According to r²SCAN+rVV10, pyridine adsorbed on W(110), with half a layer of O in threefold hollows (2×1) (coverage 0.88 per nm², intact) has a shortest bond from adsorbate N to surface W of 2.30 Å and a largest change in C-N bond length on adsorption of 0.016 Å.